Relaxed structures from a DFT study of interstitial As in Zn2SnO4 (P4122)

They can include metastable forms and reference structures, such as a clean host or a free molecule. Learned potentials proposed many of the starting structures, and made any amorphous part.

A periodic cell (AsO64Sn16Zn32, charge -3), relaxed in r2SCAN with forces of up to 0.22 eV/Å left:
113
Lattice="6.133 6.133 -8.6148 6.133 -6.133 -8.6148 -6.133 6.133 -8.6148" pbc="T T T"
Zn 4.776 6.142 -23.666
O 6.064 4.579 -23.629
O 4.595 3.232 -21.618
O 4.589 6.078 -21.576
Sn 3.09 4.697 -21.52
Zn 6.147 4.732 -21.514
O 7.733 3.198 -21.437
O 3.155 4.215 -19.569
Sn 7.589 3.076 -19.365
O 6.21 4.568 -19.416
O 3.007 7.972 -19.383
O 2.906 1.491 -19.292
O 6.192 1.58 -19.317
O 9.07 1.566 -19.286
Zn 4.562 4.592 -18.262
O 2.215 5.914 -18.124
Sn 3.1 7.555 -17.36
O 1.551 0.036 -17.254
O 7.698 0.067 -17.283
O 1.597 2.81 -17.285
O 7.712 2.926 -17.293
O 1.603 9.112 -17.334
O 4.593 0.033 -17.159
Zn 0.005 1.397 -17.197
Sn 3.083 1.382 -17.229
Zn 6.135 1.393 -17.228
Sn 9.206 1.437 -17.215
O 4.645 6.219 -17.162
Zn -0.018 7.9 -17.201
O 10.71 0.063 -17.144
O 4.565 2.903 -17.123
As 0.676 5.736 -17.081
Zn 1.532 4.132 -15.744
O 3.147 7.684 -15.256
Zn 4.745 -0.011 -15.064
O 6.086 1.54 -15.121
O 9.318 1.53 -15.134
O -0.062 1.59 -15.075
O 3.205 1.562 -15.138
Sn 4.727 3.043 -15.056
Zn 4.73 6.129 -15.103
O 3.188 -1.568 -14.976
O 9.324 -1.529 -14.984
Sn -1.522 3.04 -14.995
O 6.065 4.573 -15.025
Zn -1.379 6.172 -15.008
O -0.144 7.776 -14.979
Sn -1.494 9.241 -15.032
O 3.248 4.51 -14.933
O -0.175 4.498 -14.748
Zn 1.565 1.524 -13.956
Zn 7.692 1.615 -13.995
Zn 1.551 7.673 -14.013
Zn 6.161 -1.486 -13.057
O 4.586 -0.061 -12.985
O 4.569 3.218 -12.985
O 4.554 6.098 -12.987
O 7.726 -2.934 -12.878
Sn 3.097 -1.447 -12.881
O 7.718 -0.053 -12.938
O -1.665 3.212 -12.932
O 7.66 3.263 -12.855
Sn 3.078 4.709 -12.879
Zn 6.118 4.784 -12.937
O -1.614 6.132 -12.943
O 1.582 -0.08 -12.832
O 1.618 3.188 -12.82
Zn -0.067 4.791 -12.8
O 1.565 6.074 -12.84
Zn -1.528 1.57 -11.858
Zn 4.499 1.572 -11.875
Zn -1.585 7.763 -11.813
O 6.173 -1.635 -11.067
Zn 7.209 0.132 -11.057
Sn 7.6 -3.059 -10.766
O 2.988 -1.591 -10.815
O 6.134 1.735 -10.799
Sn 1.442 3.066 -10.761
Sn 7.579 3.165 -10.795
O 0.064 4.577 -10.797
O 2.929 4.566 -10.817
O 6.168 4.631 -10.816
O -3.228 4.67 -10.845
Zn 1.385 6.157 -10.756
O 6.178 -4.533 -10.693
Zn 1.378 -0.013 -10.735
O 0.073 1.571 -10.724
O 2.926 1.565 -10.64
Zn -1.581 4.573 -9.706
Zn 4.571 4.607 -9.679
Zn 4.723 -1.524 -9.617
O 1.459 0.081 -8.665
O 1.561 2.954 -8.689
Zn -0.01 1.433 -8.613
Sn 2.99 1.423 -8.551
O -1.577 2.941 -8.559
O 4.556 -3.231 -8.469
O 4.518 2.947 -8.509
O 4.186 -0.12 -8.312
Zn 1.559 -1.529 -7.55
Zn -4.579 4.593 -7.498
Zn 1.555 4.592 -7.535
O -0.103 1.575 -6.513
O 3.131 1.661 -6.5
Sn -1.502 3.047 -6.497
O -0.091 4.54 -6.453
O 3.111 -1.634 -6.32
Zn 1.498 1.579 -5.381
O -1.611 3.156 -4.435
Sn 3.032 -1.38 -4.298
O 1.517 -0.025 -4.255
Zn -1.552 1.57 -3.22
Zn 1.345 0.047 -2.146

A periodic cell (AsO64Sn16Zn32, charge +1), relaxed in r2SCAN with forces of up to 0.27 eV/Å left:
113
Lattice="6.133 6.133 -8.6148 6.133 -6.133 -8.6148 -6.133 6.133 -8.6148" pbc="T T T"
Zn 4.865 6.133 -23.698
O 4.784 5.808 -21.653
Zn 6.302 4.527 -21.586
Sn 3.092 4.592 -21.558
O 7.812 3.157 -21.431
Zn 3.487 8.182 -21.102
As 4.797 6.745 -19.962
O 2.931 4.517 -19.492
O 6.316 4.487 -19.417
O 6.24 1.539 -19.3
O 2.929 1.583 -19.302
Sn 7.655 3.007 -19.349
O 9.115 1.538 -19.25
O 2.682 7.737 -19.126
Zn 4.628 4.639 -18.316
O 1.579 0.09 -17.275
O 1.585 2.938 -17.313
O 7.757 2.906 -17.269
O 4.567 0.066 -17.193
O 7.732 0.057 -17.236
Zn 0.025 1.406 -17.214
Zn 6.14 1.369 -17.237
Sn 9.23 1.427 -17.17
Sn 3.084 1.462 -17.235
O 4.565 2.966 -17.155
O 1.548 6.191 -17.229
O 1.532 9.124 -17.229
O 10.732 0.069 -17.137
O 4.548 6.222 -17.06
Sn 3.015 7.59 -17.123
Zn 1.596 4.569 -16.154
O 3.217 1.596 -15.164
O 6.041 1.571 -15.166
Zn 4.736 0.002 -15.096
O -0.044 1.617 -15.107
O 9.401 1.615 -15.068
Sn 4.693 3.095 -15.087
Sn -1.382 3.167 -15.122
O -0.013 4.642 -15.05
Zn -1.351 6.175 -15.08
O -0.034 7.71 -15.138
O 3.216 7.758 -15.093
Sn -1.406 9.198 -15.105
O 3.255 -1.554 -14.982
O 9.369 -1.58 -15
O 6.11 -1.543 -15.021
O 3.212 4.57 -14.976
O 6.1 4.562 -14.978
Zn 4.759 6.148 -15.032
O -0.012 10.674 -15.042
Zn 7.61 1.492 -14.112
Zn 1.579 1.533 -13.979
Zn 1.56 7.669 -13.985
O -1.524 3.495 -13.102
O 4.621 -2.914 -13.003
O 4.628 -0.039 -12.979
O 4.586 3.234 -13.009
O 4.54 6.101 -12.969
O -1.555 6.19 -12.981
O -1.557 9.264 -13.032
Sn 3.151 -1.438 -12.91
Zn 6.191 -1.346 -12.932
O 1.629 -0.102 -12.864
O 7.833 -0.035 -12.878
Sn 3.065 4.702 -12.917
Zn 0.009 4.839 -12.916
Zn 6.088 4.811 -12.914
O 7.698 -2.937 -12.848
O 7.909 3.096 -12.791
O 1.603 3.197 -12.839
O 1.577 6.079 -12.834
Zn 4.571 1.585 -11.86
Zn -1.521 7.725 -11.784
O -3.232 4.593 -10.868
O 6.154 4.634 -10.85
Sn 7.569 -3.056 -10.763
O 3.014 -1.614 -10.843
O 6.221 -1.533 -10.834
O 0.203 1.433 -10.751
Sn 1.461 3.067 -10.79
O 0.069 4.54 -10.808
O 2.935 4.559 -10.843
O 6.195 -4.545 -10.7
Zn 1.572 -0.103 -10.733
Zn 7.486 0.024 -10.73
O 2.943 1.577 -10.684
O 6.138 1.613 -10.697
Sn 7.48 3.145 -10.668
Zn 1.404 6.105 -10.722
Zn 4.629 -1.537 -9.678
Zn -1.571 4.569 -9.703
Zn 4.552 4.601 -9.669
O 1.582 0.054 -8.658
O 1.55 2.902 -8.724
O 4.569 0.071 -8.561
Sn 3.074 1.441 -8.613
Zn 6.127 1.367 -8.612
O 4.575 -3.195 -8.534
Zn 0.02 1.347 -8.546
O -1.579 2.919 -8.532
O 4.545 2.943 -8.544
Zn 1.563 -1.559 -7.529
Zn 1.581 4.544 -7.547
Zn -4.522 4.629 -7.515
O 3.205 1.6 -6.556
O -0.046 1.577 -6.501
Sn -1.396 3.088 -6.461
O 3.201 -1.501 -6.405
Zn 1.568 1.585 -5.405
Sn 3.061 -1.266 -4.338
O 1.503 -0.023 -4.256
Zn -1.543 1.576 -3.225
Zn 1.387 0.04 -2.132

A periodic cell (AsO64Sn16Zn32, charge +3), relaxed in r2SCAN with forces of up to 0.25 eV/Å left:
113
Lattice="6.133 6.133 -8.6148 6.133 -6.133 -8.6148 -6.133 6.133 -8.6148" pbc="T T T"
Zn 4.773 6.137 -23.798
O 6.108 4.592 -23.676
O 4.521 6.074 -21.772
Zn 6.193 4.766 -21.671
O 4.61 3.248 -21.618
O 7.675 3.255 -21.427
Zn 3.646 7.728 -21.134
O 2.916 4.553 -19.524
Sn 7.58 3.094 -19.374
O 6.087 4.797 -19.357
O 2.939 1.606 -19.288
O 9.04 1.61 -19.299
O 6.168 1.659 -19.322
As 5.116 6.412 -19.346
O 2.869 7.764 -19.302
Zn 4.33 4.232 -18.258
O 4.685 6.227 -17.53
O 1.524 0.058 -17.302
O 7.687 0.096 -17.289
O 1.618 2.96 -17.324
O 7.694 2.984 -17.327
O 1.654 6.195 -17.29
O 1.602 9.086 -17.305
O 4.542 0.027 -17.171
O 10.685 0.104 -17.196
Zn 6.11 1.347 -17.237
Sn 3.029 1.383 -17.205
Sn 9.186 1.47 -17.231
Zn 0.054 7.506 -17.219
Sn 3.068 7.629 -17.214
O 4.56 2.828 -17.092
Zn 1.565 4.582 -16.139
O 6.021 1.556 -15.151
O 9.323 1.634 -15.156
O 3.272 7.654 -15.167
Zn 4.729 -0.01 -15.085
O -0.061 1.601 -15.15
O 3.176 1.576 -15.137
Sn -1.415 3.121 -15.117
O -0.001 7.716 -15.13
Sn -1.374 9.212 -15.078
O 6.086 -1.559 -15.004
Sn 4.674 3.061 -15.039
O -0.024 4.589 -14.999
O 3.235 4.597 -14.991
O 6.046 4.585 -15.038
Zn -1.325 6.155 -15.046
Zn 4.765 6.152 -14.932
Zn 7.601 1.565 -14.103
Zn 1.526 1.574 -13.983
Zn 1.581 7.682 -13.973
O 4.541 -2.93 -13
Sn 9.184 -1.485 -13.008
O 4.572 -0.048 -12.97
O -1.594 3.222 -13.045
O 4.57 3.239 -12.992
O -1.535 6.082 -12.955
O 7.7 -2.926 -12.852
Sn 3.087 -1.432 -12.947
Zn 6.141 -1.344 -12.921
O 7.781 -0.003 -12.876
Sn -3.054 4.739 -12.931
Zn 0.011 4.736 -12.898
Sn 3.063 4.721 -12.898
Zn 6.131 4.77 -12.917
O 4.564 6.086 -12.923
O 1.581 -0.05 -12.806
O 7.81 3.135 -12.834
O 1.594 3.2 -12.787
O 1.563 6.085 -12.842
Zn 4.633 1.591 -11.865
Zn -1.569 7.703 -11.857
O 2.961 -1.592 -10.852
O -3.209 4.573 -10.858
Sn 7.55 -3.07 -10.778
O 6.207 -1.545 -10.848
Zn 7.483 0.016 -10.762
Sn 7.532 3.121 -10.755
O 0.078 4.542 -10.796
O 2.96 4.617 -10.829
O 6.183 4.602 -10.847
Zn 1.364 6.176 -10.772
O 6.19 -4.556 -10.71
Zn 1.836 0.037 -10.725
O 6.203 1.585 -10.7
O 3.021 1.661 -10.65
Sn 1.529 3.146 -10.725
O 0.268 1.449 -10.551
Zn 4.632 -1.539 -9.67
Zn -1.567 4.56 -9.705
Zn 4.598 4.612 -9.675
O 1.639 2.954 -8.673
Zn 6.127 -4.719 -8.626
O 4.554 -3.181 -8.552
O 1.669 0.093 -8.637
O 4.635 0.071 -8.551
Sn 3.173 1.471 -8.566
O -1.508 2.881 -8.521
O 4.623 2.954 -8.524
Zn 0.221 1.484 -8.371
Zn -4.551 4.597 -7.563
Zn 1.57 -1.535 -7.51
Zn 1.563 4.624 -7.538
O 3.261 1.595 -6.509
O 3.224 -1.528 -6.386
O -0.054 1.55 -6.436
Sn -1.415 3.078 -6.44
O -2.926 4.535 -6.387
O 3.216 4.522 -6.434
Zn 1.614 1.551 -5.354
O 1.558 -0.066 -4.256
Zn -1.565 1.574 -3.198
Zn 1.385 0.025 -2.163

A periodic cell (AsO64Sn16Zn32, charge +5), relaxed in r2SCAN with forces of up to 0.23 eV/Å left:
113
Lattice="6.133 6.133 -8.6148 6.133 -6.133 -8.6148 -6.133 6.133 -8.6148" pbc="T T T"
Zn 4.802 6.129 -23.86
O 6.102 4.618 -23.641
O 4.626 3.287 -21.616
Zn 6.235 4.71 -21.638
O 7.694 3.235 -21.411
Zn 3.5 7.896 -21.349
O 4.578 6.198 -21.163
O 2.916 4.537 -19.482
Sn 7.636 3.048 -19.365
O 5.915 4.913 -19.444
As 4.949 6.484 -19.417
O 2.937 1.589 -19.28
O 9.054 1.579 -19.27
O 6.164 1.689 -19.309
O 3.449 7.52 -19.337
Zn 4.407 4.146 -18.295
O 4.663 6.167 -17.647
O 1.683 9.06 -17.39
O 7.686 0.1 -17.255
O 1.596 2.935 -17.302
O 7.696 2.993 -17.314
O 1.668 6.215 -17.346
O 4.526 -0.001 -17.162
O 10.674 0.108 -17.216
Zn 6.086 1.323 -17.243
Sn 3.014 1.362 -17.188
Sn 9.175 1.473 -17.193
Zn 0.056 7.508 -17.224
Sn 3.113 7.595 -17.193
O 4.554 2.792 -17.074
Zn 1.597 4.589 -16.166
O 6 1.544 -15.161
O 3.274 7.646 -15.162
O 0.011 7.751 -15.158
Zn 4.725 -0.026 -15.08
O -0.089 1.567 -15.114
O 3.174 1.568 -15.124
O 9.376 1.588 -15.067
Sn -1.368 3.158 -15.137
Zn -1.324 6.178 -15.074
Sn -1.38 9.223 -15.091
O 6.11 -1.566 -14.981
O 9.423 -1.477 -14.962
Sn 4.668 3.064 -15.03
O -0.001 4.635 -15.049
O 3.245 4.612 -15
O 6.051 4.584 -15.018
Zn 4.76 6.154 -14.908
Zn 7.545 1.472 -14.136
Zn 1.529 1.566 -13.973
Zn 1.576 7.669 -13.974
O -1.53 3.313 -13.078
O 4.546 -2.923 -12.984
O 4.593 -0.049 -12.955
O 4.581 3.247 -12.979
Sn -3.03 4.775 -12.951
O -1.54 6.139 -12.988
Sn 9.181 -1.516 -12.933
Sn 3.097 -1.422 -12.935
Zn 6.138 -1.371 -12.91
Sn 3.045 4.721 -12.905
Zn 0.009 4.779 -12.916
Zn 6.076 4.84 -12.922
O 4.524 6.109 -12.915
O 7.706 -2.946 -12.833
O 1.577 -0.067 -12.819
O 7.828 -0.008 -12.835
O 7.951 3.001 -12.787
O 1.582 3.208 -12.81
O 1.553 6.095 -12.834
Zn 4.616 1.591 -11.864
Zn -1.565 7.711 -11.844
O -3.204 4.525 -10.873
O 6.148 4.632 -10.875
O 2.922 -1.576 -10.836
O 6.191 -1.575 -10.838
Zn 7.461 -0.046 -10.753
Sn 1.484 3.146 -10.757
Sn 7.483 3.187 -10.775
O 0.062 4.566 -10.798
O 2.927 4.612 -10.839
Zn 1.376 6.164 -10.754
O 6.183 -4.573 -10.705
Sn 7.541 -3.097 -10.749
Zn 1.721 0.039 -10.75
O 0.11 1.465 -10.717
O 6.288 1.577 -10.729
O 2.967 1.653 -10.675
Zn 4.607 -1.536 -9.665
Zn -1.562 4.54 -9.692
Zn 4.551 4.63 -9.704
O 1.626 0.117 -8.677
O 1.605 2.957 -8.697
O -4.621 6.16 -8.687
Zn 6.123 -4.733 -8.633
O 4.624 0.098 -8.576
Sn 3.151 1.488 -8.595
O 4.542 -3.189 -8.545
O -1.482 2.853 -8.504
O 4.617 2.979 -8.539
Zn 0.188 1.475 -8.4
Zn 1.562 -1.504 -7.517
Zn -4.537 4.584 -7.549
Zn 1.572 4.623 -7.525
O 3.239 1.647 -6.53
O 3.222 -1.523 -6.401
O -0.055 1.529 -6.445
Sn -1.398 3.071 -6.42
O -2.922 4.514 -6.379
Zn 1.608 1.54 -5.358
O 1.549 -0.088 -4.253
Zn -1.571 1.583 -3.181
Zn 1.39 0.036 -2.161

A periodic cell (AsO64Sn16Zn32, charge +2, atomic moments summing to 0.8 μB), relaxed in r2SCAN with forces of up to 0.17 eV/Å left:
113
Lattice="6.133 6.133 -8.6148 6.133 -6.133 -8.6148 -6.133 6.133 -8.6148" pbc="T T T"
Zn 4.832 6.13 -23.755
O 6.114 4.575 -23.632
O 4.608 3.204 -21.618
Sn 3.099 4.632 -21.55
Zn 6.3 4.607 -21.601
O 4.725 6.017 -21.577
O 7.797 3.18 -21.442
Zn 3.351 7.949 -21.111
As 4.915 6.712 -19.799
O 2.957 4.559 -19.485
Sn 7.624 3.027 -19.37
O 6.291 4.553 -19.432
O 2.933 1.599 -19.311
O 6.218 1.559 -19.328
O 9.091 1.556 -19.284
O 2.692 7.76 -19.201
Zn 4.609 4.54 -18.263
O 1.557 0.083 -17.286
O 7.716 0.063 -17.266
Zn 6.121 1.362 -17.268
O 7.737 2.924 -17.295
O 1.589 2.955 -17.313
O 4.552 0.056 -17.204
O 10.719 0.085 -17.172
Zn 0.012 1.422 -17.235
Sn 3.062 1.442 -17.239
Sn 9.21 1.438 -17.214
O 4.556 2.935 -17.152
O 1.571 6.206 -17.239
Zn 0.006 7.51 -17.196
O 1.551 9.114 -17.244
O 4.579 6.239 -17.139
Sn 3.034 7.607 -17.148
Zn 1.565 4.582 -16.138
O 3.2 1.594 -15.171
O 6.008 1.564 -15.199
Zn 4.724 -0.007 -15.112
O -0.056 1.591 -15.12
O 9.368 1.587 -15.11
Sn -1.408 3.12 -15.106
Sn 4.674 3.092 -15.083
Zn -1.352 6.151 -15.05
O -0.035 7.707 -15.111
O 3.231 7.745 -15.114
Sn -1.391 9.206 -15.08
O 3.255 -1.563 -14.995
O 6.121 -1.54 -15.01
O 9.395 -1.542 -14.983
O -0.036 4.594 -15
O 3.208 4.582 -14.991
O 6.08 4.566 -15.005
Zn 4.744 6.152 -15.049
Zn 7.573 1.534 -14.176
Zn 1.566 1.536 -13.99
Zn 1.579 7.665 -13.977
O 4.62 -2.915 -13.007
O 4.636 -0.039 -12.986
O 4.575 3.236 -13.013
O -1.607 3.272 -13.049
O -1.553 6.097 -12.959
O 4.541 6.107 -12.98
Sn 3.157 -1.44 -12.926
Zn 6.191 -1.339 -12.933
O 1.638 -0.091 -12.857
O 7.901 0.058 -12.861
Zn 0.003 4.748 -12.901
Sn 3.065 4.714 -12.924
Zn 6.09 4.821 -12.934
O 7.714 -2.897 -12.843
O 7.839 3.089 -12.803
O 1.604 3.19 -12.827
O 1.557 6.064 -12.844
Zn 4.587 1.587 -11.873
Zn -1.537 7.694 -11.824
O 3.023 -1.623 -10.851
O -3.243 4.571 -10.856
O 6.141 4.65 -10.86
Sn 7.581 -3.041 -10.759
O 6.226 -1.523 -10.845
O 0.279 1.417 -10.768
Sn 1.513 3.094 -10.77
O 0.07 4.511 -10.813
O 2.949 4.58 -10.848
Zn 1.384 6.117 -10.755
O 6.205 -4.528 -10.715
Zn 1.688 -0.093 -10.716
Zn 7.448 0.042 -10.714
O 2.978 1.593 -10.661
O 6.126 1.617 -10.672
Sn 7.45 3.159 -10.681
Zn 4.636 -1.539 -9.666
Zn -1.572 4.563 -9.709
Zn 4.558 4.608 -9.674
O 1.571 2.908 -8.706
O 1.616 0.063 -8.645
Sn 3.11 1.449 -8.584
O 4.566 -3.194 -8.533
O 4.59 0.066 -8.533
Zn 0.084 1.364 -8.475
O -1.547 2.907 -8.54
O 4.559 2.963 -8.519
Zn 1.568 -1.563 -7.521
Zn -4.527 4.629 -7.52
Zn 1.589 4.577 -7.544
O -0.035 1.573 -6.467
O 3.225 1.614 -6.524
Sn -1.388 3.086 -6.46
O 3.206 -1.541 -6.38
Zn 1.589 1.581 -5.369
Sn 3.051 -1.356 -4.316
O 1.532 -0.045 -4.256
Zn -1.542 1.576 -3.227
Zn 1.388 0.045 -2.151

A periodic cell (AsO64Sn16Zn32, charge +4, atomic moments summing to 0.9 μB), relaxed in r2SCAN with forces of up to 0.28 eV/Å left:
113
Lattice="6.133 6.133 -8.6148 6.133 -6.133 -8.6148 -6.133 6.133 -8.6148" pbc="T T T"
Zn 4.799 6.132 -23.827
O 6.101 4.616 -23.628
O 4.618 3.265 -21.613
Zn 6.237 4.695 -21.597
O 7.728 3.214 -21.429
Zn 3.498 7.878 -21.404
O 4.56 6.177 -21.319
O 2.934 4.532 -19.474
Sn 7.589 3.067 -19.356
O 6.19 4.632 -19.413
As 4.835 6.551 -19.402
O 2.929 1.581 -19.29
O 6.179 1.61 -19.307
O 9.04 1.582 -19.271
O 3.337 7.621 -19.324
Zn 4.538 4.221 -18.346
O 4.659 6.247 -17.489
O 1.653 9.085 -17.371
O 7.699 0.079 -17.254
Zn 6.094 1.313 -17.254
O 1.586 2.935 -17.311
O 7.704 2.954 -17.285
O 1.66 6.228 -17.334
O 4.524 0.01 -17.167
O 10.682 0.1 -17.207
Sn 3.027 1.385 -17.202
Sn 9.178 1.467 -17.203
Zn 0.043 7.515 -17.228
O 4.548 2.834 -17.106
Sn 3.082 7.63 -17.138
Zn 1.599 4.59 -16.175
O 5.99 1.547 -15.175
O 0.009 7.748 -15.16
Zn 4.703 -0.019 -15.083
O -0.083 1.576 -15.125
O 3.17 1.583 -15.137
O 9.372 1.598 -15.069
Sn 4.665 3.073 -15.055
Sn -1.368 3.162 -15.148
O 0.001 4.637 -15.052
Zn -1.322 6.179 -15.075
O 3.269 7.67 -15.123
Sn -1.38 9.224 -15.089
O 3.216 -1.598 -14.979
O 6.114 -1.548 -14.978
O 9.415 -1.495 -14.974
O 3.24 4.615 -15.005
O 6.055 4.583 -15.018
Zn 4.764 6.159 -14.927
Zn 7.532 1.484 -14.142
Zn 1.527 1.55 -13.972
Zn 1.569 7.685 -13.951
O -1.533 3.312 -13.085
O 4.568 -2.917 -12.974
O 4.595 -0.043 -12.961
O 4.582 3.239 -12.991
Sn -3.032 4.774 -12.957
O -1.541 6.136 -12.992
Sn 9.193 -1.503 -12.936
Sn 3.101 -1.429 -12.91
Zn 6.144 -1.356 -12.908
Sn 3.049 4.712 -12.915
Zn 0.008 4.774 -12.913
Zn 6.079 4.837 -12.924
O 4.525 6.107 -12.917
O 7.712 -2.932 -12.843
O 1.582 -0.065 -12.82
O 7.825 0.007 -12.831
O 7.942 3.016 -12.802
O 1.584 3.203 -12.817
O 1.555 6.082 -12.843
Zn 4.609 1.587 -11.863
Zn -1.55 7.702 -11.83
O -3.202 4.538 -10.878
O 6.16 4.62 -10.877
Sn 7.55 -3.087 -10.762
O 2.959 -1.584 -10.833
O 6.202 -1.565 -10.837
Sn 1.469 3.119 -10.759
Sn 7.507 3.174 -10.774
O 0.063 4.555 -10.803
O 2.927 4.588 -10.845
Zn 1.387 6.161 -10.763
O 6.186 -4.568 -10.713
Zn 1.653 -0.016 -10.726
Zn 7.475 -0.042 -10.74
O 0.066 1.493 -10.727
O 2.942 1.62 -10.678
O 6.282 1.582 -10.728
Zn 4.606 -1.538 -9.679
Zn -1.558 4.545 -9.692
Zn 4.556 4.626 -9.707
O 1.617 0.105 -8.657
O 1.591 2.942 -8.694
O -4.61 6.172 -8.689
Zn 6.127 -4.729 -8.631
O 4.55 -3.191 -8.553
O 4.622 0.094 -8.576
Sn 3.138 1.474 -8.602
O -1.51 2.894 -8.484
O 4.604 2.975 -8.543
Zn 0.169 1.463 -8.39
Zn 1.564 -1.532 -7.528
Zn -4.542 4.608 -7.53
Zn 1.571 4.607 -7.527
O 3.241 1.64 -6.536
O 3.225 -1.519 -6.408
O -0.053 1.547 -6.429
Sn -1.394 3.088 -6.405
Zn 1.61 1.554 -5.359
O 1.55 -0.082 -4.262
Zn -1.587 1.586 -3.176
Zn 1.389 0.036 -2.163

A periodic cell (AsO64Sn16Zn32, charge +5), relaxed in r2SCAN with forces of up to 0.17 eV/Å left:
113
Lattice="6.133 6.133 -8.6148 6.133 -6.133 -8.6148 -6.133 6.133 -8.6148" pbc="T T T"
Zn 4.673 6.044 -23.743
O 6.077 4.599 -23.634
O 4.566 3.223 -21.622
O 4.659 6.154 -21.649
Zn 6.168 4.574 -21.519
Sn 3.133 4.755 -21.524
O 7.774 3.122 -21.449
Zn 4.446 7.771 -20.474
O 2.948 4.578 -19.459
Sn 7.576 3.009 -19.388
O 6.183 4.493 -19.402
O 6.195 1.515 -19.306
O 9.099 1.533 -19.295
O 2.934 1.654 -19.27
O 2.933 7.805 -19.328
Zn 4.583 4.582 -18.265
O 1.56 6.42 -17.421
O 1.558 0.122 -17.283
O 7.746 2.902 -17.295
Sn 3.121 7.65 -17.256
Zn 0.036 7.73 -17.267
O 1.641 9.178 -17.336
O 10.72 0.044 -17.154
Sn 3.11 1.4 -17.247
Zn 6.157 1.353 -17.222
Sn 9.2 1.403 -17.235
O 4.608 6.24 -17.194
O 4.574 0.044 -17.111
O 4.548 2.9 -17.116
Zn 0.641 4.862 -17.051
O 1.566 2.967 -16.968
Zn 7.682 4.574 -16.189
O 0.225 4.345 -15.191
O -0.057 7.7 -15.152
O 3.253 7.717 -15.183
Zn 4.821 -0.057 -15.062
O 6.051 1.542 -15.109
O 9.394 1.54 -15.14
O 2.944 1.803 -15.139
Sn -1.516 3.081 -15.083
As 1.622 3.082 -15.085
Sn 4.759 3.08 -15.084
O 6.048 4.622 -15.062
Zn 4.822 6.224 -15.106
Sn -1.42 9.217 -15.084
O 3.254 -1.552 -14.985
O 9.348 -1.573 -14.98
O 0.226 1.818 -14.976
O 2.945 4.361 -15.031
Zn -1.461 6.255 -15.04
Zn 1.585 7.668 -14.051
Zn 7.686 1.593 -13.981
O 1.569 3.196 -13.201
Zn 0.65 1.302 -13.117
O -1.511 3.292 -13.055
O 4.551 3.265 -13.054
O 4.575 6.12 -13.057
O 4.658 -2.895 -12.995
Zn 6.199 -1.35 -13.036
O 4.611 -0.076 -12.973
Zn 6.162 4.814 -12.95
O -1.542 6.115 -13.016
O 7.714 -2.835 -12.863
Sn 3.124 -1.486 -12.911
O 7.731 -0.034 -12.864
O 7.747 3.264 -12.875
Sn 3.111 4.764 -12.923
O 1.56 6.044 -12.888
Zn -0.033 4.845 -12.82
O 1.564 -0.257 -12.746
Zn 4.582 1.583 -11.903
Zn -1.518 7.732 -11.844
O 0.171 1.584 -11.121
Sn 7.611 -3.037 -10.854
Zn 7.511 0.14 -10.862
O 2.93 4.511 -10.901
O -3.167 4.634 -10.873
O 6.195 4.65 -10.866
O 2.934 -1.641 -10.839
O 6.184 1.674 -10.769
Sn 7.578 3.158 -10.782
O 0.103 4.534 -10.825
Zn 1.406 6.13 -10.761
O 6.234 -4.502 -10.728
Zn 1.381 -0.108 -10.691
O 2.95 1.587 -10.708
Sn 1.479 3.066 -10.695
O 6.3 -1.554 -10.433
Zn 4.442 -1.602 -9.688
Zn -1.543 4.573 -9.682
Zn 4.611 4.563 -9.719
Zn 6.094 -4.819 -8.735
O 1.601 0.065 -8.69
O 1.578 2.866 -8.686
O 1.586 6.161 -8.672
Sn 3.134 1.41 -8.646
O -1.474 2.925 -8.56
O 4.622 -3.26 -8.497
O 4.66 0.014 -8.517
Zn 0.066 1.374 -8.516
O 4.565 2.944 -8.547
Zn 1.591 4.546 -7.549
Zn -4.546 4.633 -7.505
O 3.216 1.606 -6.575
O -0.011 1.607 -6.493
Sn -1.407 3.082 -6.47
O 3.259 -1.51 -6.413
O -0.013 4.559 -6.446
Zn 1.593 1.624 -5.391
Sn 3.067 -1.37 -4.317
O 1.588 0.008 -4.269
Zn -1.541 1.593 -3.258
Zn 1.404 0.038 -2.18
